DFT results

At the PBEsol level, Hg₃Be₂Te₅ [R3̄m] shows a formation energy of 0.02 eV atom⁻¹.
At the PBEsol level, YNaSn2S4 [P2/m] shows a formation energy of -1.11 eV atom⁻¹.
At the rSCAN level, Ni₆Zn₂N [P4/mmm] (remark: doubtful: it includes the strain energy of another functional's geometry) shows a formation energy of -0.16 eV atom⁻¹.
According to LDA, Ag₄Ga [I4̄2m] (remark: doubtful: it includes the strain energy of another functional's geometry) has a formation energy of 0.18 eV atom⁻¹.
At the r²SCAN level, Hg3S2Se [P-4m2] (P-4m2 order with 44% unlike pairs) shows a formation energy of -0.21 eV atom⁻¹.
According to LDA, ScPS₂ [C2/c] (remark: doubtful: it includes the strain energy of another functional's geometry) has a formation energy of -1.06 eV atom⁻¹.
According to PBEsol, Bi₂LaAlO₆ [R3] has a formation energy of -2.19 eV atom⁻¹.
At the r²SCAN level, TaCu₂Al₅ [I4/mmm] shows a formation energy of -0.21 eV atom⁻¹.
According to rev-vdW-DF2, CdSn₂S₃ [Cmmm] has a formation energy of -0.56 eV atom⁻¹.
At the WC level, CaSnSeO₆ [P312] (remark: doubtful: it includes the strain energy of another functional's geometry) shows a formation energy of -1.60 eV atom⁻¹.
According to PBEsol, NaIn₂I₃ [Immm] has a formation energy of -0.83 eV atom⁻¹.
In the lab, HgTe (cubic, F-43m) shows a formation enthalpy of -32.2 kJ/mol (298 K). At the PET-OMat-S (machine-learned potential) level, HgTe [P4₂/mnm] shows a formation energy of -0.13 eV atom⁻¹.
According to PBEsol+D3(BJ), cubic RbCdF₃ has a formation energy of -2.45 eV atom⁻¹.
According to PBEsol, RbKZnTe [F4̄3m] has a formation energy of -0.47 eV atom⁻¹.
At the PBEsol level, Ba₂CuCd₄Al₃ [P4̄m2] shows a formation energy of -0.17 eV atom⁻¹.
At the HSE06 level, Ge₃N [Cmmm] (remark: doubtful: it includes the strain energy of another functional's geometry) shows a formation energy of 0.52 eV atom⁻¹.
According to PBEsol, NaCu₃ZrSe₂S₂ [Cmm2] has a formation energy of -0.74 eV atom⁻¹.
At the LDA level, AgAlTiSe₄ [I4̄] shows a formation energy of -0.67 eV atom⁻¹.
At the r²SCAN level, Cu₃AsTe₄ [I4̄2m] shows a formation energy of -0.07 eV atom⁻¹.
At the PET-MAD-S 1.6 (machine-learned potential) level, Ge₂SnS₃ [P3̄m1] shows a formation energy of -0.24 eV atom⁻¹.
At the r²SCAN level, Pd5Hf [Cmmm] shows a formation energy of -0.66 eV atom⁻¹.
According to LDA, Nb₂Ta₂S₇Te [Pm] (remark: doubtful: it includes the strain energy of another functional's geometry) has a formation energy of -1.13 eV atom⁻¹.
According to PBEsol, Ti₃VAl₂N₂ [P3̄m1] (P3̄m1 atomic arrangement with 17% mixed pairs) has a formation energy of -1.17 eV atom⁻¹.
According to LDA, Ba₄SiI₄ [C2/m] (remark: doubtful: it includes the strain energy of another functional's geometry) has a formation energy of -1.73 eV atom⁻¹.
According to LDA, Al₂B₄N₃As₃ [Amm2] (remark: doubtful: it includes the strain energy of another functional's geometry) has a formation energy of -0.20 eV atom⁻¹.
According to r²SCAN, Au2InSb [P-1] has a formation energy of -0.13 eV atom⁻¹.
According to MACE-MPA-0 (machine-learned potential), Co₆PdNi [Pmm2] has a formation energy of 0.04 eV atom⁻¹.
At the rev-vdW-DF2 level, VPtS₄ [P2/m] shows a formation energy of -0.65 eV atom⁻¹.
According to PBEsol, NaAlTe₂ [P3̄m1] has a formation energy of -0.62 eV atom⁻¹.
According to RPA@r2SCAN, MgAuB₄ [P6/mmm] has a formation energy of 0.25 eV atom⁻¹.
At the PBEsol level, La₃Ru₂Pb₃ [C2/m] shows a formation energy of -0.43 eV atom⁻¹.
According to PET-OMAD-S (machine-learned potential), Pd₄Tl₃ [R3̄] has a formation energy of -0.19 eV atom⁻¹.